First-principles data

A Zn atom (bonded to 4 O; 2.97 Å from the defect) at an O vacancy (charge +2; the missing O was bonded to 1 In and 2 Ga; nearest metals Ga at 2.1 Å, In at 2.2 Å, Ga at 2.4 Å, Zn at 3.0 Å and Ga at 3.0 Å) in melt-quenched amorphous InGaZnO4 (quench rate 270 K/ps) was studied in r2SCAN (remark: not checked against measurements; a learned potential made the glass; includes a lasting rearrangement of the glass; without the cell's charged background, about 0.2 eV higher per unit of positive charge; with the core hole its sign may differ), where its initial-state Zn 1s core-level shift (CLS) from the mean Zn binding energy in the defect-free film equals 0.14 eV and its initial-state Zn 1s core-level binding energy shift relative to the same atom in the defect-free structure equals 0.10 eV.